Crystal	Symmetry	Theory	Crystallographic density D_x [g/cm3]	Mean nearest-neighbor separation [angstrom]	Unit-cell parameter a [angstrom]	Unit-cell parameter b [angstrom]	Cell parameter along the c axis [angstrom]	Cu-site bond length averaged over the 12 nearest neighbours [angstrom]	experiment
TiCu	Pmma	GGA-PBEsol	6.769	2.609	4.388	2.641	4.717	2.675	TiCu (amorphous): density = 6.25 g/cm³